DFT results

When Fe4Co8Si3Ge (space group P4/mmm) is calculated with PET-OMat-S (machine-learned potential) (remark: doubtful: it relaxed to a cell whose proportions differ from the given one's by over 8%), the ΔEf is -0.27 eV/atom.
We ran PET-OMat-S (machine-learned potential) on NiPd3Si2Ge2 (space group Pm) and found that its ΔEf is -0.43 eV/atom.
We ran r2SCAN+D3(BJ)-ATM on VLaO4 (space group I41/a) and found that its ΔEf is -3.29 eV/atom.
We ran DFT-PBEsol on W2CaSrO8 (space group P2) and found that its ΔEf is -2.66 eV/atom.
We ran MS2 on Cu2BaO2 (space group I41/amd) (remark: doubtful: it includes the strain energy of another functional's geometry) and found that its ΔEf is -1.40 eV/atom.
When Te4O4Se3S (space group Cm) is calculated with r2SCAN+D3(BJ), the ΔEf is -0.52 eV/atom.
When AuPtTi (space group I4mm) is calculated with DFT-PBEsol, the ΔEf is -0.74 eV/atom.
We ran optB86b-vdW on Bi3AsSe3 (space group P21/m) (remark: doubtful: it includes the strain energy of another functional's geometry) and found that its ΔEf is -0.22 eV/atom.
We ran r2SCAN+rVV10 on SnPbS2 (space group P21/c) and found that its ΔEf is -0.66 eV/atom.
We ran r2SCAN+D3(BJ) on H4AlInCl10 (space group P1) (remark: doubtful: it includes the strain energy of another functional's geometry) and found that its ΔEf is -1.05 eV/atom.
We ran MS-B86bl on CuPt2Hf (space group I4/mmm) (remark: doubtful: it includes the strain energy of another functional's geometry) and found that its ΔEf is -0.92 eV/atom.
We ran vdW-DF-cx on Sr2Pd3CuZn4 (space group P-4m2) (remark: doubtful: it includes the strain energy of another functional's geometry) and found that its ΔEf is -0.44 eV/atom.